{"formula": "amorphous In-Ga-Zn oxide (In:Ga:Zn = 2:1:2)", "case": "O atom (bonded to 1 In, 1 Ga and 1 Zn at 1.92 to 2.04 Å), defect-free, quenched sample 2", "xc": "HSE06 on r2SCAN geometries", "remark": "such values missed their lab check; a learned potential made the glass", "¹⁷O QCC (C_Q) [MHz]": 3.09}
{"formula": "an isolated pair of neutral B and Cs atoms", "case": "lowest electronic state found, relative to the separate atoms", "xc": "scalar-relativistic Hartree-Fock", "remark": "not checked against measurements", "interaction energy at a separation of 2 Å [eV]": 2.047, "interaction energy at a separation of 2.2 Å [eV]": 0.827, "interaction energy at a separation of 2.4 Å [eV]": 0.118}
{"formula": "polar orthorhombic (Pca21) ZrO2 with N on 3.12% of the anion sites and F on 3.12% of the anion sites", "case": "Zr32O60N2F2 supercell, zero stress", "xc": "hybrid DFT (HSE06)", "⟨ε^S⟩, static relative permittivity": 24.2, "static relative permittivity εr along the long axis a at constant strain": 20.9, "κ along b (static, fixed strain)": 25.3, "εcc(0) at fixed strain, c being the polar axis": 26.5}
{"formula": "gas-phase reaction Zr(OMe)4(OMe2) → Zr(OMe)4 + Me2O", "xc": "a collision-limit estimate on CCSD(T)//PBE0-D3(BJ)", "remark": "not checked against measurements", "log10 of an upper bound on the high-pressure rate constant in s⁻¹ at 200 °C": 11.9, "log10 of an upper bound on the high-pressure rate constant in s⁻¹ at 300 °C": 12.8}
{"formula": "fluorinated (-111) facet of m-HfO2 (θ_F = 18.3 nm⁻²)", "case": "surface Hf atom (bonded to 4 F and 4 O; 2.2 Å below the adsorbate-free surface's top heavy atom) beside intact adsorbed RuO4, surface concentration Γ = 0.76 nm⁻²", "xc": "r2SCAN ΔSCF on r2SCAN+rVV10 geometries", "remark": "its lab check passed, but had no case like this; the surface is metastable, as it has a lower form; a bond of the surface opens; less sure for a transition metal in a compound", "binding energy offset of the hafnium 4f7/2 photoemission peak from the substrate's own peak [eV]": 1.04, "Hf 4f7/2 XPS shift due to initial-state effects, measured from the substrate's own peak [eV]": 0.74, "relaxation contribution to the Hf 4f7/2 chemical shift with respect to the substrate peak [eV]": 0.30}
{"formula": "amorphous Si3N4 with 4.3 NH2 and 4.3 NH per nm²", "case": "H2O adsorbed on a full inhibitor layer of CF3COOH (bound by CF3COOH + NH2* → C2O2F3* + NH3; 3.4 per nm²), 1.16 nm² cell", "xc": "r2SCAN+rVV10", "remark": "this method missed its lab check on layers' densities and losses; one patch of a glass that a learned potential made; the slab has a lower form", "adsorption energy for molecular (undissociated) adsorption, negative if favorable [eV]": -0.61}
{"formula": "the reaction SiH2Cl2* → SiHCl2* + H* on Si-terminated MnP-type RhSi(011) (axes b < a < c)", "xc": "RPBE//rev-vdW-DF2", "remark": "the reactant is unbound in this method, so this means little", "ETS − EIS, with the adsorbed reactant as initial state [eV]": 0.04}
{"formula": "adsorbed SiH3 on Cu(111)", "xc": "rev-vdW-DF2", "minimum adsorbate–surface Si–Cu distance [angstrom]": 2.42, "minimum adsorbate–surface H–Cu distance [angstrom]": 1.80, "longest Si-H bond length in the adsorbate [angstrom]": 1.58}
{"formula": "Al at the Ir(111)/3C-SiC(111) coincidence interface with Si-terminated SiC", "case": "interfacial solute density of one atom per 0.77 nm², 4:3 surface cells in coincidence at 30°, SiC side strained by 1.9% and 1.9%", "xc": "DFT (r2SCAN)", "remark": "this method missed its lab check; an idealized interface, with no sites tried inside the SiC; the conductor would break within itself first", "Rice-Wang change in work of separation per solute atom, solute on the Ir fracture surface (negative if embrittling) [eV]": -0.11, "ΔW_sep (solute on the Ir fracture surface) [J/m^2]": -0.02}
{"formula": "Ru adatom on Ru(0001) at a B step with a triangular microfacet and W at every third edge site", "xc": "transition-state theory on r2SCAN+rVV10 with PBEsol's prefactor", "remark": "this method missed its lab check on barriers; the program warned about an electronic state; the slab's magnetism may be an artefact; the added element's arrangement is assumed", "hop frequency per pathway on the terrace at 25 °C [s⁻¹]": 1200, "hop frequency per pathway on the terrace at 100 °C [s⁻¹]": 98000, "hop frequency per pathway on the terrace at 250 °C [s⁻¹]": 1.5e+07, "hop frequency per pathway on the terrace at 400 °C [s⁻¹]": 2.3e+08}
{"formula": "sapphire (Al2O3)", "case": "substitutional germanium on the aluminum site, charge 0, spin 1/2, about C3 symmetry, nucleus: O with 4 Al at 1.84 to 1.99 Å, 4.18 Å from the atom with the most spin, mean of 3 alike", "xc": "hybrid DFT (HSE06)", "remark": "this charge is never the stable one", "¹⁷O A-tensor eigenvalue of smallest magnitude [MHz]": -4.95, "oxygen-17 hyperfine interaction tensor eigenvalue with the middle absolute value [MHz]": -5.01, "¹⁷O HFC principal value Aii (greatest in magnitude) [MHz]": -7.46, "core correction A1c to the ¹⁷O Fermi-contact hyperfine coupling [MHz]": 0.48}
{"formula": "monoclinic Y5Ir2", "sg": "C2/c, #15", "case": "r²SCAN geometry, b < c < a setting", "xc": "r2SCAN + Boltzmann transport with a constant relaxation time", "remark": "this method missed its lab check on Hall coefficients for a constant mean free path; a component's sign depends on the scattering that is assumed", "ordinary Hall coefficient R0 in the weak-field limit at 295 K, averaged over directions (negative for electron-like carriers) [×10⁻¹⁰ m³/C]": -5.01}
{"formula": "alpha-quartz SiO2", "case": "substitutional magnesium on the silicon site complexed with substitutional carbon on the oxygen site, charge +1, C1 symmetry, local vibrational mode: the only one, mainly a stretch of O-C", "xc": "DFT (r2SCAN)", "remark": "its lab check passed, but had no case like this; may lie within the host's longitudinal optical band", "ω_harm [1/cm]": 1268, "harmonic mode frequency ω (72-site supercell, Brillouin zone sampled at one point) [1/cm]": 1288, "ω_harm (¹²C → ¹³C at the defect's C) [1/cm]": 1249, "harmonic frequency ω with an O atom 1.35 Å away from the defect's C labeled as ¹⁸O instead of ¹⁶O [1/cm]": 1245}
{"formula": "the reaction CH3C(CH3)NCCH3* → CH3C(CH2)NCCH3* + H* on Si-terminated CoSi2(111)", "xc": "rev-vdW-DF2", "remark": "not checked against measurements", "energy change of the surface reaction, each species adsorbed on its own [eV]": 0.18}
{"formula": "hydroxylated anatase TiO2(001), with 4.7 terminal OH per nm²", "case": "C atom (in C6H19N2Si, which has no bond to the surface; bonded to 3 H and N; C-N 1.46 Å) of reacted SiMe2(NMe2)2 (turned into C6H19N2Si (with H from the slab, with no bond to the surface)), coverage 0.78 per nm²", "xc": "HSE06 ΔSCF on r2SCAN+rVV10 geometries", "remark": "not checked against measurements; the real surface's full reconstruction is left out; other products may be lower", "C 1s XPS chemical shift vs. C bonded to 3 H and one N in gas-phase BDMADMS [eV]": 0.17}
{"formula": "gas-phase reaction HfI4 + SiH3OSiOSiH3 → Hf(SiI(OSiH3)2)I3", "case": "second reactant: a molecular model of a twofold Si, which is a silylene; surface modeled: silica", "xc": "collision-limit rate theory on ωB97M-V//ωB97X-D3(BJ)", "remark": "not checked against measurements; no saddle was found, and the real rate may be far lower; the new group bends back onto the metal, which a surface may not allow; one step's saddle wasn't found in DFT; the bond is only partly broken in the product", "log10 k∞ at 100 °C (upper limit, k∞ in cm³ molecule⁻¹ s⁻¹)": -9.7, "log10 k∞ at 200 °C (upper limit, k∞ in cm³ molecule⁻¹ s⁻¹)": -9.9, "log10 k∞ at 300 °C (upper limit, k∞ in cm³ molecule⁻¹ s⁻¹)": -10.6, "log10 k∞ at 400 °C (upper limit, k∞ in cm³ molecule⁻¹ s⁻¹)": -11.3}
{"formula": "solid In(C5H10NOS)3 (C5H10NOS has SMILES CCN(CC)C(=O)[S-])", "case": "molecular solid, P-1, 2 f.u. per primitive cell", "xc": "rev-vdW-DF2", "remark": "this method missed its lab check on differences between like compounds; this functional's sublimation energies depend on the pseudopotentials", "electronic energy change on sublimation (no vibrational terms) [kJ/mol]": 191.3, "sublimation enthalpy ΔH_sub at 298 K [kJ/mol]": 186.9, "static sublimation energy without molecular relaxation [kJ/mol]": 203.0, "energy change upon gas-phase geometry optimization of a molecule extracted from the crystal [kJ/mol]": -11.7}
{"formula": "clean tungsten (110) surface", "case": "reaction Ru(EtCp)2 → Ru(EtCp)* + EtCp* (Ru(EtCp)2 = bis(ethylcyclopentadienyl)ruthenium) at a full inhibitor layer of pyridine (bound by pyridine → C5H4N* + ½ H2; 4.7 per nm²), 1.48 nm² supercell, gas pressure 10 Pa", "xc": "transition-state theory on optB88-vdW//r2SCAN+rVV10", "remark": "not checked against measurements; from a constrained structure, not a true saddle; the final products' energy is unknown; the inhibitors move aside, over an unknown barrier; with estimated vibrations", "log10 of the net turnover frequency in s⁻¹ at 150 °C, neglecting competing reactions": -85.2, "log10 of the net turnover frequency in s⁻¹ at 250 °C, neglecting competing reactions": -69.3, "log10 of the net turnover frequency in s⁻¹ at 350 °C, neglecting competing reactions": -58.4}
{"formula": "C", "sg": "Fd-3m", "case": "O on C's site next to O on C's site, in its lowest form at each charge", "xc": "DD-r2SCAN", "ε(+/2+) − Ev [eV]": 1.58, "linear pressure coefficient of ε(+2/+1) − E_VBM [meV/GPa]": 10, "pressure coefficient of EC − ε(+2/+1) [meV/GPa]": -4}
{"formula": "2×1-reconstructed Si0.5Ge0.5(100) surface, one H per dimer atom, after 6.5 H per square nanometre are replaced by F", "case": "removal of one surface atom as SiF4(g), surface unit cell of 1.23 nm²", "xc": "rev-vdW-DF2//r2SCAN+rVV10", "remark": "not checked against measurements; a rebuilt layer, which a real surface needn't reach; an upper bound; one random arrangement of the alloy", "E_removal (easiest site found, any ligands from the surface) [eV]": 1.32}
{"formula": "non-crystalline In–Ga–Zn oxide with [In]:[Ga]:[Zn] = 4:1:1", "case": "O atom (bonded to 2 In and 1 Ga; 3.66 Å from the defect) at an O vacancy (charge 0; the missing O was bonded to 3 In and 1 Ga; nearest metals Ga at 1.5 Å, In at 1.8 Å, In at 2.3 Å, In at 2.8 Å and In at 3.8 Å)", "xc": "DFT (r2SCAN)", "remark": "not checked against measurements; a learned potential made the glass; with the core hole its sign may differ", "initial-state oxygen 1s core-electron binding energy minus its mean value in the film without defects [eV]": -0.16, "change in the atom's initial-state O 1s binding energy on introducing the defect [eV]": -0.01}
{"formula": "chlorine-on-oxygen substitutional defect in InGaZnO4 (amorphous, low density, 4.75 g/cm³)", "case": "site-averaged, Fermi level at the conduction band minimum (n-type limit), ½Cl2 and ½O2 references", "xc": "HISS", "remark": "a learned potential made the glass; not checked against measurements", "energy required to form the defect in charge state +1 [eV]": 1.99}
{"formula": "clean molybdenum (110) surface", "case": "reaction Ru(tmm)(CO)3 → Ru(tmm)(CO)3* (between the inhibitors; Ru(tmm)(CO)3 = tricarbonyl(trimethylenemethane)ruthenium) at a full inhibitor layer of (dimethylamino)trimethylsilane (bound by SiMe3(NMe2) → SiC5H14N* + ½ H2; 2.0 per nm²), 1.54 nm² surface unit cell", "xc": "optB88-vdW//r2SCAN+rVV10", "remark": "not checked against measurements; its electronic state is in doubt; the inhibitors move aside, over an unknown barrier; the top may be a constrained point on the way into the layer", "activation barrier from the adsorbed state [eV]": 0.69}
{"formula": "HfZrO4", "sg": "Pc", "case": "Al on Zr's site, polar orthorhombic phase, Hf and Zr in alternate (001) planes, charge +1, spin 1, about C1 symmetry, nucleus: Hf with 7 O at 2.09 to 2.21 Å, 2.17 Å from the atom with the most spin", "xc": "hybrid DFT (HSE06)", "remark": "a lower, rearranged state exists; the isotropic part lacks core polarization", "¹⁷⁷Hf principal hyperfine coupling constant (smallest in magnitude) [MHz]": -9.43, "intermediate-magnitude principal value of the ¹⁷⁷Hf hyperfine tensor [MHz]": -9.85, "¹⁷⁷Hf principal hyperfine coupling constant (largest in magnitude) [MHz]": -10.9}
{"formula": "the gas-phase reaction TiH4 + H2S → TiH3(SH) + H2", "xc": "transition-state theory on ωB97M(2)//ωB97M-V", "remark": "not checked against measurements; the reactants first form a complex; a lower saddle may have been missed; the barrier from the reactants' complex may be much higher; at the collision or kT/h limit", "lg(k′/s⁻¹) at 200 °C and 100 Pa coreactant partial pressure, pseudo-first-order": 6.9, "lg(k′/s⁻¹) at 300 °C and 100 Pa coreactant partial pressure, pseudo-first-order": 6.9, "lg(k′/s⁻¹) at 400 °C and 100 Pa coreactant partial pressure, pseudo-first-order": 6.8}
{"formula": "amorphous indium gallium oxide with an atomic In:Ga ratio of 1:1", "case": "O atom (bonded to 1 In and 2 Ga; 3.67 Å from the defect) at an O vacancy holding one H (charge -1; as H on metal; the missing O was bonded to 3 In; nearest metals In at 1.6 Å, In at 2.1 Å, Ga at 3.1 Å, In at 3.5 Å and In at 3.6 Å)", "xc": "HSE06 on r2SCAN geometries", "remark": "such values missed their lab check; a learned potential made the glass; it may ionize in a larger cell; metals trap two of the electrons, and in HSE06 such forms are almost never as stable as charge +1; the sign means little, as η is near 1", "¹⁷O QCC (C_Q) [MHz]": -4.58}
{"formula": "wz-AlN with a cation-site In concentration of 8.33%", "case": "(0001) thin film under -3% biaxial strain, one quasirandom Al44In4N48 supercell", "xc": "DFT (PBEsol)", "remark": "the same calculation in r2SCAN+rVV10 missed its lab check", "thickness-extensional coupling factor squared, k_t² [%]": 2.7}
{"formula": "gas-phase reaction AlCl(NMe2)2 → Al(NMe2)2 + Cl", "xc": "a collision-limit estimate on r2SCAN-D4//PBE0-D3(BJ)", "remark": "not checked against measurements", "log10 of an upper bound on the high-pressure rate constant in s⁻¹ at 200 °C": -37.9, "log10 of an upper bound on the high-pressure rate constant in s⁻¹ at 300 °C": -28.3, "log10 of an upper bound on the high-pressure rate constant in s⁻¹ at 400 °C": -21.6}
{"formula": "shorted MIM capacitor with a wurtzite Al0.75Sc0.25N(0001) dielectric and Ni(111) electrodes", "case": "monodomain layer 8 cation planes thick, lower-fraction cation ordered into zigzag chains, abrupt junctions, fcc Ni strained to be commensurate with the layer, plane index rising toward the interface P points to", "xc": "r2SCAN+rVV10", "remark": "not checked against measurements", "cation–anion polar displacement along the film normal in cation plane 1 [angstrom]": 0.55, "cation–anion polar displacement along the film normal in cation plane 2 [angstrom]": 0.55, "cation–anion polar displacement along the film normal in cation plane 3 [angstrom]": 0.55, "cation–anion polar displacement along the film normal in cation plane 4 [angstrom]": 0.56, "cation–anion polar displacement along the film normal in cation plane 5 [angstrom]": 0.55, "cation–anion polar displacement along the film normal in cation plane 6 [angstrom]": 0.56}
{"formula": "Al-doped SiGe (F-43m, 6.25% of Si sites substituted, 1.5×10²¹ cm⁻³)", "case": "ordered alloy supercell, periodic charge-neutral doping, pristine r2SCAN lattice constants, SOC not included", "xc": "HSE06 on r2SCAN geometries", "remark": "this method missed its lab check", "computed Δ(EC − EV) of the pristine host with the same density p of jellium-compensated holes [eV]": 0.002, "optical effective mass of the undoped host with the same number of holes in a jellium background [m_e]": 0.348, "bare plasma frequency ωp of the pristine host at equal hole density in a uniform neutralising background [eV]": 2.41}
{"formula": "a free-standing (0001) film of 6 cation layers cut from wurtzite (P63mc) AlN", "case": "2×2 cell, with 2 × (Cl⁻ added on the positive face and H⁺ added on the negative face) per 33 Å² cell", "xc": "r2SCAN+rVV10", "remark": "not checked against measurements", "deviation of the cation interplanar spacing d_1,2 from its bulk value (planes indexed from the surface with positive polarization charge) [%]": -3.3, "deviation of the cation interplanar spacing d_2,3 from its bulk value (planes indexed from the surface with positive polarization charge) [%]": -1.8, "deviation of the cation interplanar spacing d_3,4 from its bulk value (planes indexed from the surface with positive polarization charge) [%]": -2.2, "deviation of the cation interplanar spacing d_4,5 from its bulk value (planes indexed from the surface with positive polarization charge) [%]": -2.0, "deviation of the cation interplanar spacing d_5,6 from its bulk value (planes indexed from the surface with positive polarization charge) [%]": -3.0}
{"formula": "interstitial H in a non-crystalline In-Ga-Zn mixed oxide (In:Ga:Zn = 2:1:1 by moles of metal)", "case": "mean over 5 sites with 1 In + 1 Zn around the site, Fermi level at the conduction band minimum, against ½H2", "xc": "hybrid DFT (HSE06)", "remark": "a learned potential made the glass; not checked against measurements", "ΔEf for q = -1, considering only hydridic H for q = -1 [eV]": 1.33}